With B3LYP-D4/C-PCM, we obtain for HF₂⁻-mediated Si–O bond breaking with NH₄⁺ participation in the SiO₂ model compound Si(OSiH₃)(OH)F-OSiH₃ in water (1 M pre-complexed etchant, +3 explicit H2O, associative route) (remark: this method missed its lab check) a Gibbs energy rise at 25 °C (between the two points that set ωB97M-V's barrier) of 49.3 kJ/mol.

With B3LYP-D4/C-PCM, we obtain for the aqueous cleavage of the Si-O bond of SiH(GeH3)2-OH (a cluster model of SiGe) by HF with H3O⁺ (3 further explicit waters, etchant at 1 mol/L, its parts already together, associative path) (remark: this method missed its lab check) a Gibbs energy rise at 25 °C (between the two points that set ωB97M-V's barrier) of 49.3 kJ/mol.

Calculations on the aqueous cleavage of the Si-N bond of SiF3-NHSi(CH3)3 (a cluster model of SiCN) by HF (3 further explicit waters, etchant at 1 mol/L, associative path) with B3LYP-D4/C-PCM (remark: this method missed its lab check; ωB97M-V's Si-N barriers are far below those from measured etch rates) yield a Gibbs energy rise at 25 °C (between the two points that set ωB97M-V's barrier) of 65.3 kJ/mol.

Calculations on the aqueous cleavage of the Si-N bond of Si(NHSiH3)(NH2)2-NH2 (a cluster model of silicon nitride) by F⁻ with NH4⁺ (3 further explicit waters, etchant at 1 mol/L, its parts already together, associative path) with B3LYP-D4/C-PCM (remark: this method missed its lab check; ωB97M-V's Si-N barriers are far below those from measured etch rates) yield a Gibbs energy rise at 25 °C (between the two points that set ωB97M-V's barrier) of 53.0 kJ/mol.